Relaxed structures from a DFT study of these cases:
- a Si dangling bond (backed by three N) with added Cl near the interface of Si3N4 on the polar faces of Al0.25Ga0.75N
- a Si dangling bond (backed by three N) near the interface of Si3N4 on the polar faces of Al0.25Ga0.75N

They can include metastable forms and reference structures, such as a clean host or a free molecule. Learned potentials proposed many of the starting structures, and made any amorphous part.

A periodic cell (Al20ClGa55H20N146Si50, charge +1, net moment 1 μB), relaxed in r2SCAN:
292
Lattice="11.4786 0 0 -0.4415 11.4701 0 -0.3003 -0.2072 23.7841" pbc="T T T"
H 5.254 8.173 0.044
H 7.295 10.264 0.023
N 10.195 1.204 0.472
N 0.041 6.634 0.534
N 9.174 4.409 0.677
N 6.986 1.977 0.782
N 3.832 2.711 0.831
N 0.754 3.523 0.833
N 6.099 4.992 0.801
N 10.557 9.681 0.82
N 4.298 11.08 0.769
N 1.632 0.417 0.941
N 8.292 7.374 0.931
N 2.123 8.904 0.856
N 3.104 5.806 0.964
N 7.471 10.416 1.006
N 5.229 8.092 1.057
Ga 8.739 2.495 1.245
Ga 10.135 7.858 1.331
Al 9.248 10.969 1.314
Ga 6.537 0.267 1.415
Ga 3.354 0.892 1.438
Al 0.403 1.68 1.353
Ga 5.68 3.159 1.439
Ga 10.955 4.873 1.398
Ga 1.791 7.052 1.38
Al 0.831 10.189 1.415
Ga 2.581 4.097 1.461
Ga 7.846 5.572 1.463
Al 4.763 6.28 1.47
Ga 6.996 8.642 1.596
Ga 3.876 9.363 1.555
N 9.224 10.939 3.233
N 0.356 1.755 3.269
N 8.787 2.513 3.253
N 10.963 4.844 3.31
N 10.101 7.839 3.293
N 0.854 10.077 3.327
N 6.524 0.202 3.369
N 3.487 0.955 3.385
N 5.658 3.312 3.379
N 2.574 4.052 3.409
N 7.824 5.544 3.381
N 4.823 6.321 3.393
N 1.734 7.114 3.379
N 6.957 8.615 3.495
N 3.882 9.334 3.469
Ga 1.68 0.444 3.92
Ga 10.097 1.241 3.941
Ga 6.999 2.004 3.94
Al 3.039 5.826 3.929
Ga 10.542 9.648 3.93
Ga 3.893 2.75 3.999
Ga 0.802 3.516 3.966
Ga 9.203 4.282 3.954
Al 6.085 5.052 3.987
Ga -0.034 6.607 3.992
Ga 8.337 7.338 3.993
Al 5.212 8.078 4.024
Al 2.124 8.857 4.013
Ga 7.456 10.44 3.982
Ga 4.342 11.152 4.051
N 1.69 0.457 5.895
N 10.095 1.224 5.894
N 6.986 1.953 5.91
N 3.89 2.747 5.941
N 0.772 3.54 5.923
N 9.251 4.294 5.904
N 6.105 5.037 5.871
N 2.994 5.839 5.858
N -0.034 6.553 5.946
N 8.336 7.353 5.927
N 5.187 8.124 5.906
N 2.154 8.848 5.913
N 10.531 9.648 5.883
N 7.419 10.456 5.933
N 4.366 11.131 6
Al 6.545 0.21 6.54
Ga 8.761 2.494 6.512
Ga 5.667 3.253 6.536
Ga 2.565 4.048 6.525
Al 10.98 4.798 6.522
Ga 7.873 5.551 6.501
Ga 4.77 6.315 6.52
Al 1.716 7.09 6.496
Ga 10.113 7.87 6.533
Ga 6.974 8.639 6.503
Al 3.888 9.363 6.524
Ga 9.21 10.914 6.542
Ga 3.447 0.96 6.568
Ga 0.382 1.734 6.556
Ga 0.825 10.143 6.551
N 6.534 0.21 8.443
N 10.989 4.785 8.421
N 7.824 5.547 8.438
N 1.724 7.087 8.389
N 6.942 8.62 8.45
N 3.918 9.324 8.417
N 3.417 0.995 8.533
N 0.415 1.695 8.532
N 8.756 2.496 8.456
N 5.628 3.277 8.499
N 2.607 3.999 8.492
N 4.822 6.308 8.485
N 10.105 7.906 8.476
N 0.843 10.188 8.526
N 9.211 10.911 8.495
Ga 9.196 4.306 9.024
Al 6.104 5.027 9.046
Ga -0.043 6.597 9.023
Ga 8.312 7.355 9.007
Al 5.219 8.085 9.023
Ga 10.086 1.23 9.107
Ga 6.981 1.992 9.086
Al 3.896 2.747 9.096
Ga 0.834 3.51 9.125
Ga 3.017 5.807 9.086
Ga 2.149 8.852 9.106
Ga 7.428 10.401 9.075
Ga 4.305 11.128 9.059
Al 1.713 0.448 9.169
Ga 10.556 9.688 9.183
N 9.19 4.307 10.95
N 6.125 4.997 10.947
N -0.021 6.636 10.948
N 8.339 7.376 10.919
N 5.205 8.079 10.915
N 3.902 2.753 11.007
N 7.431 10.404 11.039
N 4.259 11.041 11.004
N 1.684 0.449 11.101
N 10.067 1.291 11.055
N 7.038 1.975 11.062
N 0.815 3.49 11.137
N 2.962 5.827 11.052
N 2.174 8.796 11.079
N 10.555 9.749 11.204
Ga 10.958 4.864 11.519
Ga 4.784 6.269 11.543
Ga 6.98 8.592 11.549
Ga 6.465 0.157 11.569
Al 8.785 2.574 11.573
Ga 5.675 3.224 11.607
Ga 7.862 5.617 11.572
Ga 10.093 7.897 11.589
Al 3.922 9.261 11.596
Ga 3.475 0.95 11.706
Al 0.346 1.701 11.654
Ga 2.603 4.035 11.738
Al 1.662 7.064 11.667
Ga 9.131 11.018 11.744
Ga 0.934 10.108 11.854
H 0.223 1.532 13.237
H 3.735 1.127 13.286
N 6.103 0.001 13.402
N 8.931 2.946 13.382
N 10.771 5.204 13.445
N 6.969 8.28 13.439
N 8.052 5.77 13.495
N 4.981 6.109 13.456
N 1.397 7.12 13.549
N 9.984 7.816 13.484
N 4.047 8.689 13.55
N 5.585 3.138 13.739
N 2.985 4.237 13.685
N 9.03 -0.006 13.792
N 1.553 9.81 13.805
H 6.567 3.376 13.928
H -0.043 4.534 13.86
Si 9.129 4.566 13.93
H 4.248 9.625 13.941
Si 8.387 7.416 13.996
Si 5.479 7.63 14.037
Si -0.229 6.839 14.108
Si 4.614 4.651 14.23
H 0.435 2.669 14.279
Si 2.374 8.336 14.31
H 9.33 10.969 14.344
Si 5.631 1.332 14.42
Si 6.967 11.175 14.463
Si 8.843 1.715 14.552
N 0.529 3.409 14.992
N 7.266 1.377 15.131
Si 0.883 10.599 15.095
Si 2.119 3.946 15.153
N 1.524 0.808 15.348
N 10.662 10.657 15.525
N 9.18 4.327 15.601
N 4.655 0.504 15.739
N 3.312 2.791 15.721
N 5.684 7.658 15.746
N 8.46 7.864 15.7
N 10.092 1.844 15.761
N 6.576 10.18 15.764
N 4.729 4.84 15.95
N -0.393 6.802 15.859
Si 10.592 3.469 16.027
N 2.797 8.046 15.997
Si -0.106 0.814 16.125
Si 3.02 1.176 16.102
H 9.023 5.126 16.203
N 1.94 5.289 16.242
Si 7.034 8.598 16.278
Si 9.796 7.597 16.744
Si 4.364 7.946 16.732
N 1.279 10.032 16.733
Si 4.561 3.365 16.848
Si 5.27 10.88 16.757
H 6.432 2.076 16.91
Si 3.439 5.412 17.043
Si 0.477 5.774 17.006
Si -0.37 10.208 17.147
N 4.231 9.6 17.344
Si 2.499 9.175 17.44
N 11.072 4.221 17.459
N 5.699 2.368 17.564
H 6.815 6.054 17.672
N 2.599 1.366 17.755
N 10.296 8.927 17.786
N -0.132 0.332 17.851
N 9.397 6.442 17.934
N 4.051 6.711 17.926
N 6.856 0.134 18.006
N 3.474 4 18.021
N 7.105 8.795 17.982
H 1.966 0.656 18.105
N 0.597 6.76 18.435
H 8.746 2.147 18.503
Si 7.924 6.003 18.639
Si 7.385 10.382 18.717
Si 2.659 2.729 18.788
Si 10.062 3.897 18.904
Si 5.922 1.274 18.999
N 9.649 2.217 18.967
N 8.357 4.44 19.191
Si 10.561 6.523 19.225
N 2.098 8.857 19.168
Si 10.369 0.699 19.273
N 8.987 10.69 19.343
Si 6.51 8.16 19.529
Si 10.107 9.306 19.492
Si 4.279 6.301 19.649
N 4.978 -0.052 19.785
N 1.29 3.033 19.809
Si 1.602 7.276 19.784
N 5.423 4.876 19.929
N 10.93 4.987 19.926
N 3.806 2.308 19.964
N 4.879 7.994 19.994
N 2.568 5.867 20.099
N 7.487 6.885 20.079
N 6.406 2.47 20.212
N 9.893 7.781 20.166
N 6.653 9.78 20.154
N 2.138 0.329 20.335
Si 7.107 4.043 20.271
N -0.028 9.895 20.443
Si 1.715 10.072 20.416
Si 1.122 4.661 20.463
Si 3.771 0.74 20.638
Si 4.9 3.367 20.586
Si 4.785 9.753 20.622
Si 1.125 1.599 20.903
N 10.987 0.943 20.992
H -0.389 10.703 20.968
Si 8.684 7.389 21.318
N 0.703 7.37 21.401
H 0.167 8.238 21.364
N 3.137 9.883 21.5
Si 7.26 10.109 21.762
N 8.363 0.298 22.007
N 7.344 4.299 22.031
N 0.777 4.835 22.176
N 9.538 6.034 22.207
N 8.217 8.771 22.165
N 5.525 10.145 22.238
N 4.064 0.93 22.317
N 4.533 3.61 22.257
Cl 5.294 6.542 22.328
H 7.561 0.84 22.351
Si 9.804 1.262 22.376
N 1.672 2.302 22.385
N 10.112 3.042 22.374
Si -0.165 6.248 22.497
Si 8.964 4.408 22.688
Si 4.044 10.815 22.801
Si 3.421 2.394 22.897
Si 0.375 3.355 22.895
Si 5.8 4.616 22.862
H 1.919 8.683 23.62
H 10.203 9.451 23.58
H 7.916 7.324 23.705

A periodic cell (Al20ClGa55H20N146Si50, charge +2), relaxed in r2SCAN:
292
Lattice="11.4786 0 0 -0.4415 11.4701 0 -0.3003 -0.2072 23.7841" pbc="T T T"
H 5.267 8.192 0.035
H 7.291 10.272 0.021
N 10.196 1.204 0.469
N 0.039 6.635 0.53
N 9.172 4.409 0.674
N 6.985 1.98 0.779
N 3.831 2.713 0.828
N 0.75 3.525 0.832
N 6.097 4.997 0.793
N 2.125 8.906 0.849
N 10.558 9.683 0.815
N 4.298 11.081 0.769
N 8.29 7.376 0.926
N 1.634 0.423 0.962
N 3.096 5.808 0.989
N 5.233 8.097 1.047
N 7.471 10.421 1.004
Ga 8.737 2.497 1.249
Ga 10.129 7.862 1.332
Al 9.247 10.971 1.315
Ga 6.539 0.269 1.42
Ga 3.37 0.894 1.447
Al 0.39 1.691 1.359
Ga 5.682 3.163 1.44
Ga 10.949 4.875 1.4
Ga 1.774 7.066 1.387
Al 0.828 10.181 1.417
Ga 2.572 4.079 1.464
Ga 7.847 5.575 1.462
Al 4.78 6.289 1.466
Ga 6.999 8.647 1.599
Ga 3.881 9.364 1.556
N 8.788 2.516 3.25
N 9.226 10.942 3.231
N 0.358 1.757 3.268
N 10.963 4.847 3.308
N 10.102 7.843 3.289
N 0.856 10.083 3.322
N 6.525 0.207 3.368
N 3.486 0.958 3.385
N 5.659 3.316 3.375
N 2.575 4.061 3.404
N 7.824 5.548 3.376
N 4.82 6.324 3.383
N 1.736 7.116 3.372
N 6.958 8.619 3.493
N 3.883 9.338 3.466
Ga 1.68 0.448 3.933
Ga 10.096 1.242 3.944
Ga 7 2.008 3.945
Al 3.041 5.832 3.94
Ga 10.541 9.652 3.933
Ga 3.897 2.755 4.002
Ga 0.8 3.52 3.97
Ga 9.201 4.286 3.957
Al 6.087 5.056 3.986
Ga -0.037 6.61 3.995
Ga 8.338 7.342 3.995
Al 5.213 8.084 4.026
Al 2.128 8.864 4.016
Ga 7.458 10.443 3.986
Ga 4.345 11.155 4.055
N 1.692 0.462 5.897
N 10.098 1.23 5.893
N 6.988 1.958 5.909
N 3.891 2.752 5.938
N 0.775 3.545 5.92
N 9.252 4.299 5.902
N 6.105 5.043 5.867
N 2.995 5.844 5.858
N -0.031 6.558 5.942
N 8.338 7.358 5.925
N 5.188 8.129 5.903
N 2.155 8.853 5.91
N 10.534 9.653 5.882
N 7.421 10.461 5.932
N 4.367 11.136 5.999
Al 6.547 0.215 6.542
Ga 8.763 2.499 6.516
Ga 5.669 3.259 6.538
Ga 2.566 4.053 6.53
Al 10.981 4.802 6.523
Ga 7.874 5.556 6.502
Ga 4.773 6.32 6.524
Al 1.717 7.095 6.5
Ga 10.114 7.875 6.535
Ga 6.976 8.644 6.505
Al 3.89 9.367 6.527
Ga 9.212 10.919 6.545
Ga 3.449 0.966 6.572
Ga 0.383 1.739 6.562
Ga 0.826 10.148 6.557
N 6.536 0.215 8.443
N 10.992 4.79 8.42
N 7.827 5.552 8.437
N 1.726 7.094 8.388
N 6.945 8.625 8.449
N 3.92 9.329 8.417
N 3.42 1.003 8.534
N 0.418 1.701 8.534
N 8.759 2.501 8.457
N 5.63 3.282 8.497
N 2.61 4.006 8.492
N 4.825 6.314 8.483
N 10.108 7.911 8.476
N 0.846 10.195 8.53
N 9.214 10.916 8.495
Ga 9.199 4.31 9.025
Al 6.107 5.032 9.046
Ga -0.041 6.602 9.024
Ga 8.315 7.36 9.008
Al 5.222 8.091 9.024
Ga 10.088 1.236 9.109
Ga 6.983 1.997 9.088
Al 3.898 2.756 9.101
Ga 0.838 3.516 9.13
Ga 3.02 5.814 9.087
Ga 2.152 8.858 9.108
Ga 7.431 10.406 9.075
Ga 4.307 11.134 9.06
Al 1.717 0.456 9.174
Ga 10.559 9.693 9.184
N 6.13 5.002 10.944
N -0.018 6.641 10.949
N 8.343 7.381 10.92
N 5.21 8.085 10.916
N 3.904 2.763 11.01
N 9.194 4.312 10.951
N 2.967 5.837 11.046
N 7.436 10.408 11.038
N 4.261 11.048 11.004
N 1.693 0.459 11.111
N 10.072 1.297 11.056
N 7.04 1.978 11.063
N 0.819 3.497 11.138
N 2.178 8.803 11.08
N 10.559 9.754 11.207
Ga 10.963 4.867 11.517
Ga 4.788 6.273 11.54
Ga 6.984 8.598 11.55
Ga 6.47 0.16 11.565
Al 8.787 2.577 11.573
Ga 5.678 3.23 11.612
Ga 7.864 5.621 11.566
Ga 10.097 7.902 11.585
Al 3.926 9.266 11.594
Ga 3.487 0.964 11.703
Al 0.349 1.71 11.659
Al 1.667 7.069 11.662
Ga 9.133 11.025 11.743
Ga 2.604 4.051 11.756
Ga 0.938 10.116 11.85
H 0.22 1.529 13.241
H 3.806 1.151 13.297
N 6.097 -0.015 13.397
N 8.93 2.948 13.383
N 10.778 5.204 13.447
N 6.972 8.286 13.444
N 8.062 5.777 13.492
N 5.003 6.105 13.452
N 1.396 7.134 13.547
N 9.986 7.811 13.484
N 4.051 8.687 13.551
N 5.578 3.139 13.729
N 2.971 4.265 13.673
N 9.023 -0.003 13.793
N 1.558 9.816 13.806
H 6.557 3.374 13.938
H -0.036 4.532 13.86
Si 9.135 4.566 13.929
H 4.256 9.624 13.941
Si 8.387 7.422 13.997
Si 5.484 7.628 14.036
Si -0.224 6.835 14.109
Si 4.593 4.646 14.216
H 0.43 2.662 14.28
Si 2.379 8.342 14.302
H 9.321 10.971 14.342
Si 5.591 1.324 14.395
Si 6.958 11.177 14.46
Si 8.83 1.717 14.552
N 0.532 3.398 14.996
N 7.244 1.375 15.117
Si 2.135 3.928 15.132
Si 0.879 10.597 15.096
N 1.517 0.803 15.355
N 10.658 10.65 15.526
N 9.185 4.33 15.601
N 4.643 0.481 15.741
N 3.319 2.771 15.728
N 5.688 7.653 15.748
N 8.464 7.864 15.701
N 10.079 1.84 15.766
N 6.571 10.177 15.763
N 4.722 4.831 15.943
N -0.389 6.798 15.862
Si 10.594 3.462 16.024
N 2.803 8.049 15.995
Si -0.115 0.811 16.122
Si 3.014 1.17 16.112
H 9.027 5.128 16.201
N 1.941 5.274 16.241
Si 7.036 8.596 16.275
Si 9.799 7.593 16.743
Si 4.368 7.931 16.734
N 1.275 10.025 16.736
Si 5.264 10.875 16.749
Si 4.554 3.35 16.837
H 6.421 2.059 16.901
Si 3.439 5.397 17.038
Si 0.481 5.76 17
Si -0.374 10.205 17.145
N 4.229 9.588 17.35
Si 2.494 9.168 17.441
N 11.069 4.214 17.462
N 5.693 2.353 17.56
H 6.809 6.048 17.676
N 2.59 1.348 17.768
N 10.297 8.92 17.79
N -0.139 0.325 17.853
N 9.396 6.441 17.939
N 4.045 6.699 17.926
N 6.849 0.122 18.006
N 3.484 3.994 18.032
N 7.108 8.79 17.981
H 1.958 0.641 18.122
N 0.597 6.748 18.435
H 8.758 2.138 18.475
Si 7.923 5.994 18.637
Si 7.384 10.377 18.716
Si 2.658 2.722 18.786
Si 10.062 3.887 18.903
Si 5.917 1.268 18.993
N 9.642 2.21 18.974
N 8.36 4.436 19.194
Si 10.563 6.515 19.223
N 2.094 8.849 19.169
Si 10.366 0.694 19.273
N 8.983 10.684 19.348
Si 6.512 8.159 19.523
Si 10.104 9.307 19.488
Si 4.277 6.291 19.642
N 4.975 -0.062 19.786
N 1.293 3.026 19.817
Si 1.602 7.268 19.776
N 5.427 4.87 19.927
N 10.935 4.98 19.927
N 3.805 2.297 19.963
N 4.881 7.987 19.986
N 2.567 5.861 20.103
N 7.492 6.886 20.08
N 6.404 2.463 20.21
N 9.887 7.776 20.168
N 6.652 9.775 20.154
N 2.135 0.318 20.339
Si 7.109 4.031 20.269
Si 1.712 10.062 20.418
Si 1.131 4.655 20.465
N -0.033 9.883 20.452
Si 3.768 0.732 20.636
Si 4.899 3.359 20.582
Si 4.786 9.749 20.622
Si 1.121 1.591 20.904
N 10.984 0.935 20.994
H -0.397 10.688 20.98
Si 8.681 7.383 21.328
N 0.687 7.361 21.388
H 0.167 8.239 21.363
N 3.134 9.871 21.503
Si 7.258 10.106 21.763
N 8.36 0.293 22.008
N 7.338 4.302 22.028
N 0.78 4.83 22.179
N 9.537 6.027 22.205
N 8.213 8.765 22.169
N 5.524 10.137 22.239
N 4.06 0.921 22.316
N 4.53 3.6 22.254
Cl 5.223 6.527 22.319
H 7.557 0.835 22.351
Si 9.801 1.258 22.375
N 1.665 2.288 22.391
N 10.108 3.04 22.37
Si -0.169 6.241 22.498
Si 8.959 4.403 22.688
Si 4.044 10.809 22.802
Si 3.419 2.386 22.894
Si 0.368 3.35 22.893
Si 5.793 4.613 22.855
H 1.922 8.684 23.614
H 10.202 9.452 23.574
H 7.912 7.333 23.702

A periodic cell (Al20ClGa55H20N146Si50), relaxed in r2SCAN:
292
Lattice="11.4786 0 0 -0.4415 11.4701 0 -0.3003 -0.2072 23.7841" pbc="T T T"
H 5.217 8.168 0.024
N 10.219 1.227 0.424
N 9.198 4.384 0.59
N 0.05 6.631 0.55
N 4.308 11.113 0.722
N 6.981 1.998 0.798
N 3.857 2.739 0.82
N 6.111 5.014 0.761
N 2.125 8.915 0.841
N 10.565 9.693 0.805
N 1.646 0.426 0.943
N 0.767 3.526 0.914
N 3.101 5.822 0.944
N 8.307 7.38 0.921
N 5.212 8.109 1.04
N 7.472 10.427 0.971
Ga 8.733 2.493 1.204
Ga 10.142 7.874 1.33
Al 9.246 10.976 1.287
Ga 6.538 0.283 1.388
Ga 3.376 0.919 1.408
Al 0.412 1.667 1.375
Ga 5.694 3.194 1.429
Ga 10.942 4.893 1.392
Ga 7.856 5.566 1.422
Al 4.768 6.294 1.449
Ga 1.802 7.07 1.384
Al 0.84 10.198 1.405
Ga 2.632 4.115 1.491
Ga 3.878 9.401 1.522
Ga 6.992 8.65 1.561
N 8.8 2.524 3.225
N 9.228 10.951 3.208
N 6.529 0.211 3.349
N 0.359 1.757 3.275
N 10.96 4.856 3.3
N 7.835 5.548 3.345
N 10.107 7.853 3.286
N 0.859 10.086 3.316
N 3.495 0.971 3.365
N 5.664 3.331 3.371
N 2.584 4.067 3.42
N 4.827 6.332 3.375
N 1.74 7.124 3.376
N 3.885 9.353 3.444
N 6.961 8.624 3.464
Ga 1.694 0.451 3.915
Ga 10.095 1.248 3.936
Ga 7.006 2.015 3.915
Ga 9.204 4.288 3.947
Al 3.048 5.843 3.937
Ga 10.546 9.663 3.921
Ga 3.907 2.758 3.999
Ga 0.804 3.527 3.96
Al 6.094 5.067 3.973
Ga -0.03 6.619 3.989
Ga 8.338 7.347 3.972
Al 5.214 8.095 4.003
Al 2.133 8.871 4.004
Ga 7.457 10.448 3.963
Ga 4.348 11.167 4.038
N 1.697 0.467 5.886
N 10.097 1.233 5.886
N 6.991 1.964 5.889
N 3.896 2.758 5.934
N 0.776 3.552 5.912
N 9.254 4.305 5.893
N 6.112 5.052 5.855
N 3 5.853 5.855
N -0.029 6.564 5.937
N 8.339 7.363 5.907
N 5.191 8.138 5.885
N 2.16 8.86 5.902
N 10.535 9.66 5.871
N 7.423 10.466 5.914
N 4.371 11.143 5.986
Al 6.549 0.223 6.529
Ga 8.761 2.504 6.508
Ga 5.674 3.267 6.529
Ga 2.57 4.059 6.525
Al 10.984 4.808 6.518
Ga 7.877 5.563 6.497
Ga 4.778 6.329 6.516
Al 1.721 7.103 6.495
Ga 10.116 7.881 6.527
Ga 6.977 8.65 6.495
Al 3.893 9.375 6.519
Ga 0.829 10.153 6.549
Ga 9.211 10.922 6.54
Ga 3.453 0.972 6.567
Ga 0.386 1.744 6.55
N 6.536 0.224 8.429
N 8.757 2.507 8.448
N 10.993 4.794 8.411
N 7.828 5.559 8.43
N 1.727 7.101 8.382
N 6.946 8.63 8.44
N 3.921 9.333 8.408
N 3.419 1.008 8.524
N 0.417 1.705 8.519
N 5.63 3.291 8.485
N 2.61 4.011 8.483
N 4.828 6.32 8.473
N 10.11 7.916 8.466
N 0.844 10.196 8.519
N 9.212 10.916 8.489
Ga 9.202 4.317 9.023
Al 6.106 5.037 9.049
Ga -0.038 6.606 9.025
Ga 8.319 7.367 9.009
Al 5.222 8.094 9.025
Ga 10.088 1.238 9.101
Ga 6.977 2.006 9.088
Al 3.898 2.762 9.104
Ga 0.841 3.519 9.132
Ga 3.021 5.819 9.091
Ga 2.153 8.863 9.114
Ga 7.424 10.414 9.078
Ga 4.306 11.139 9.06
Al 1.715 0.457 9.166
Ga 10.559 9.695 9.192
N 9.196 4.318 10.943
N 6.127 5.006 10.942
N -0.015 6.641 10.944
N 8.353 7.388 10.915
N 5.211 8.087 10.911
N 10.066 1.294 11.041
N 3.902 2.769 11.002
N 2.963 5.842 11.037
N 7.42 10.42 11.037
N 4.253 11.053 10.995
N 1.679 0.453 11.084
N 7.033 1.991 11.057
N 0.814 3.492 11.13
N 2.177 8.809 11.083
N 10.556 9.754 11.211
Ga 10.969 4.869 11.525
Ga 6.988 8.6 11.55
Ga 6.45 0.18 11.579
Al 0.347 1.702 11.649
Al 8.785 2.58 11.559
Ga 5.664 3.238 11.64
Ga 7.86 5.628 11.569
Ga 4.78 6.273 11.56
Ga 10.109 7.898 11.611
Al 3.929 9.272 11.601
Ga 3.465 0.971 11.712
Al 1.667 7.071 11.677
Ga 9.124 11.026 11.746
Ga 2.599 4.057 11.784
Ga 0.942 10.123 11.877
H 0.227 1.48 13.226
H 3.651 1.127 13.283
N 6.053 0.043 13.406
N 8.953 2.936 13.359
N 6.996 8.273 13.429
N 10.796 5.195 13.455
N 8.077 5.771 13.48
N 4.997 6.107 13.46
N 1.394 7.148 13.547
N 10.014 7.803 13.504
N 4.068 8.696 13.543
N 5.548 3.159 13.747
N 2.925 4.279 13.659
N 9.007 -0.013 13.773
N 1.58 9.834 13.826
H -0.025 4.511 13.865
Si 9.142 4.557 13.904
H 4.267 9.631 13.938
H 6.517 3.418 13.97
Si 8.412 7.411 13.998
Si 5.505 7.618 14.025
Si -0.2 6.823 14.146
Si 4.519 4.665 14.232
H 0.428 2.611 14.283
Si 2.387 8.342 14.3
H 9.29 10.953 14.33
Si 6.93 11.201 14.443
Si 5.595 1.371 14.465
Si 8.829 1.711 14.536
N 0.52 3.359 14.986
N 7.255 1.397 15.114
Si 2.132 3.894 15.114
Si 0.929 10.591 15.146
N 1.53 0.797 15.408
N 9.164 4.293 15.567
N 10.697 10.616 15.562
N 10.078 1.794 15.735
N 3.312 2.759 15.739
N 5.725 7.661 15.73
N 8.489 7.868 15.701
N 6.554 10.176 15.713
N 4.64 0.497 15.778
N -0.387 6.756 15.917
Si 10.574 3.415 15.982
N 4.63 4.857 15.969
N 2.802 8.021 15.974
Si -0.106 0.791 16.13
Si 3.007 1.198 16.193
H 9.017 5.095 16.166
N 1.865 5.242 16.226
Si 7.065 8.626 16.252
Si 4.382 7.96 16.669
Si 5.262 10.871 16.74
Si 9.809 7.58 16.767
N 1.334 10.028 16.804
Si 4.426 3.384 16.904
H 6.397 2.285 16.965
Si 3.354 5.454 17.035
Si 0.436 5.65 17.062
Si -0.325 10.202 17.186
N 4.248 9.576 17.338
N 10.946 4.125 17.465
Si 2.52 9.093 17.497
N 5.614 2.435 17.608
H 6.748 6.314 17.672
N 10.405 8.867 17.82
N 6.868 0.131 17.918
N -0.131 0.35 17.857
N 2.579 1.415 17.859
N 4.043 6.763 17.876
N 7.208 8.87 17.944
N 9.377 6.427 17.956
N 3.312 4.074 18.073
H 2.103 0.631 18.282
Si 7.841 6.041 18.618
N 0.653 6.416 18.643
Si 7.465 10.459 18.647
Si 9.648 3.827 18.688
Si 2.441 2.818 18.841
Si 6.028 1.287 18.939
N 7.992 4.382 18.935
N 9.492 2.152 19.049
N 2.137 8.688 19.218
Si 10.387 0.699 19.276
Si 10.517 6.434 19.268
N 9.07 10.661 19.326
H 8.524 2.05 19.425
Si 4.496 6.526 19.542
Si 6.63 8.295 19.493
Si 10.206 9.274 19.511
N 4.943 0.089 19.721
N 0.92 2.832 19.837
N 10.338 4.85 19.918
N 5.403 4.975 19.927
Si 1.741 7.014 19.931
N 5.005 8.147 19.916
N 6.72 2.214 20.136
Si 6.833 3.877 20.149
N 7.537 6.974 20.06
N 6.705 9.93 20.102
N 3.534 2.685 20.171
N 9.981 7.754 20.208
N 3.062 5.908 20.297
N 2.256 0.324 20.389
N 0.086 9.854 20.449
Si 1.835 10.031 20.416
Si 3.844 1.031 20.599
Si 3.964 4.322 20.623
Si 4.839 9.886 20.571
Si -0.07 3.917 20.739
Si 1.148 1.463 20.978
H -0.303 10.63 21
N 11.023 0.809 21.065
Si 8.705 7.46 21.311
H 0.345 8.172 21.36
N 0.785 7.253 21.465
N 3.223 9.869 21.512
H 7.631 1.036 21.631
Si 7.302 10.213 21.719
N 8.383 0.383 21.928
N 7.297 4.239 21.949
N 0.594 4.753 22.12
N 8.271 8.877 22.121
N 10.239 3.045 22.178
N 9.498 6.092 22.249
N 5.585 10.245 22.193
N 4.177 1.054 22.29
Si 9.841 1.209 22.338
N 4.322 3.925 22.292
Cl 5.623 6.69 22.34
N 1.693 2.273 22.438
Si -0.186 6.237 22.526
Si 8.89 4.461 22.607
Si 4.094 10.895 22.741
Si 5.8 4.679 22.796
Si 3.46 2.485 22.869
Si 0.472 3.32 23.019
H 1.924 8.687 23.606
H 10.206 9.456 23.564
H 7.939 7.306 23.695
H 6.972 10.077 23.772
